First-principles data

Q: What does r²SCAN-D4/SMD//B3LYP-D4 give for the aqueous cleavage of the Si-C bond of Si(OSiH3)3-CH3 (a cluster model of a low-k organosilicate) by HF2⁻ (3 further explicit waters, etchant at 1 mol/L, associative path) (remark: this method missed its lab check; the change with temperature is unreliable)?
A: The base-10 logarithm of the per-bond Eyring rate in s⁻¹ at 80 °C and an etchant concentration of 1 mol L⁻¹ is -10.4.

Task: estimate the r²SCAN-D4/SMD//B3LYP-D4 result for Si–N bond cleavage in the silicon oxynitride cluster model Si(OSiH3)2(OH)-NHSiH3 by HF together with H3O⁺ in aqueous solution (reactants plus 3 explicit H2O, preformed etchant complex conc. 1 M, associative mechanism) (remark: this method missed its lab check; the change with temperature is unreliable; ωB97M-V's Si-N barriers are far below those from measured etch rates).
Answer: log₁₀(k_TST/s⁻¹) per bond (80 °C, [preassociated etchant] = 1 M) 6.9

Q: What does LC-ωPBE-D3(BJ)/SMD//B3LYP-D4 give for the aqueous cleavage of the Si-O bond of Si(CH3)3-OSiH3 (a cluster model of a low-k organosilicate) by HF with acetic acid (3 further explicit waters, etchant at 1 mol/L, its parts already together, direct path with no adduct) (remark: this method missed its lab check; the change with temperature is unreliable)?
A: The log₁₀(k_TST/s⁻¹) per bond (80 °C, [preassociated etchant] = 1 M) is -2.7.

Task: estimate the r²SCAN-D4/SMD//B3LYP-D4 result for Si–Ge bond cleavage in Si(GeH3)F2-GeH3 (a cluster model of SiGe) by HF2⁻ in aqueous solution (associative pathway, 3 additional explicit waters, etchant concentration 1 mol/L) (remark: this method missed its lab check; the change with temperature is unreliable; B3LYP-D4 and ωB97M-V disagree, so the saddle may be misplaced; ωB97M-V's barriers for Ge and SiGe are far above those from measured etch rates).
Answer: base-10 logarithm of the per-bond Eyring rate in s⁻¹ at 80 °C and an etchant concentration of 1 mol L⁻¹ 6.7

Q: What does LC-ωPBE-D3(BJ)/SMD//B3LYP-D4 give for HF-assisted hydrolysis of the Si-Br bond of Si(SiH3)3-Br (cluster model of halogen-etched Si) in water (associative pathway, 3 additional explicit waters, etchant concentration 1 mol/L) (remark: this method missed its lab check; the change with temperature is unreliable; rough, as its top isn't a saddle)?
A: The base-10 logarithm of the per-bond Eyring rate in s⁻¹ at 80 °C and an etchant concentration of 1 mol L⁻¹ is 5.6.

Task: estimate the LC-ωPBE-D3(BJ)/SMD//B3LYP-D4 result for the aqueous cleavage of the Nb-N bond of NbO(OH)2-NHNbO(OH)2 (a cluster model of the oxidised surface of a nitride of Nb) by OH⁻ (3 further explicit waters, etchant at 1 mol/L, hydrolysis) (remark: this method missed its lab check; the change with temperature is unreliable; the metal has fewer neighbors than in many solids, so may react far more easily than its film; the metal may hold too few waters; ωB97M-V's barriers on metals are below measured ones; forms with a further bridge, which can be much lower, were left out).
Answer: base-10 logarithm of the per-bond Eyring rate in s⁻¹ at 80 °C and an etchant concentration of 1 mol L⁻¹ 4.5

Task: estimate the ωB97M-V/C-PCM//B3LYP-D4 result for aqueous-phase scission of the zirconium–oxygen bond in Zr(OH)2F-OZr(OH)3 (a molecular model for ZrO2) by HF (3 additional explicit water molecules, 1 M etchant, pathway in which the metal first binds the incoming group) (remark: this method missed its lab check; the change with temperature is unreliable; another path, with a much lower barrier, may be taken instead; the metal has fewer neighbors than in many solids, so may react far more easily than its film; the metal may hold too few waters; ωB97M-V's barriers on metals are below measured ones; forms with a further bridge, which can be much lower, were left out).
Answer: base-10 logarithm of the per-bond Eyring rate in s⁻¹ at 80 °C and an etchant concentration of 1 mol L⁻¹ 10.3

Q: What does PBE0-D3(BJ)/SMD//B3LYP-D4 give for the aqueous-phase water attack that cleaves the Si-C bond of a low-k carbon-doped oxide model (the SiF3-CH3 cluster) (associative mechanism, in pure water, 3 extra water molecules treated explicitly) (remark: this method missed its lab check; the change with temperature is unreliable)?
A: The log10 of the Eyring rate constant per bond (s⁻¹) in pure water at 80 °C is -10.4 and the log10 of the Eyring rate constant per bond (s⁻¹) in pure water at 160 °C is -7.7.